First-principles data

crystal; symmetry; case; functional; remark; result
calcium squarate; I41/amd, no. 141; hole-type charge carriers; r²SCAN with spin–orbit coupling; -; "Seebeck coefficient (1e+18 cm⁻³ doping, 300 K) 771 μV/K; Seebeck coefficient (1e+19 cm⁻³ doping, 300 K) 572 μV/K; Seebeck coefficient (1e+20 cm⁻³ doping, 300 K) 374 μV/K; Seebeck coefficient (1e+21 cm⁻³ doping, 300 K) 177 μV/K"
PbAl5Ba5; P-6m2, no. 187; -; r2SCAN; -; median phonon energy weighted by contribution to the resistivity at 77 K 8.8 meV
SnCdAg2Te4; I-42m, no. 121; free carriers (electrons); HSE06 with spin–orbit coupling; -; "Seebeck coefficient (1e+18 cm⁻³ doping, 600 K) -286 μV/K; Seebeck coefficient (1e+19 cm⁻³ doping, 600 K) -167 μV/K; Seebeck coefficient (1e+20 cm⁻³ doping, 600 K) -104 μV/K"
cobalt phosphoselenide; P21/c, no. 14; -; r²SCAN with spin–orbit coupling; The undoped crystal's own electrons and holes change the coefficient by 10 μV/K or more up to 10¹⁹ per cm³ at 600 K and up to 10²⁰ at 900 K, and the second set's often at heavier doping and lower temperature too. Those values hang on the gap, and on giving electrons and holes the same relaxation time. r2SCAN usually makes a gap too narrow. HSE06 gives these bands a gap of 0.92 eV; "smallest eigenvalue of the σ/τ tensor at zero doping and 300 K 0.0070 ×10¹⁸ per Ω m s; smallest eigenvalue of the σ/τ tensor at zero doping and 600 K 0.30 ×10¹⁸ per Ω m s; smallest eigenvalue of the σ/τ tensor at zero doping and 900 K 1.4 ×10¹⁸ per Ω m s"